Crystal & Case & Functional & Remark & Initial-state component of the arsenic 3d XPS chemical shift, referenced to the defect-free host [eV] \\
\hline
GaAs & As-on-Ga antisite neighboring an As-on-Ga antisite (AsGa–AsGa), charge +2, atom: As with 4 As at 2.47 to 2.51 Å, part of the defect & r²SCAN ΔSCF & such values missed their lab check; one k-point can split like atoms by about 0.3 eV & 1.89 \\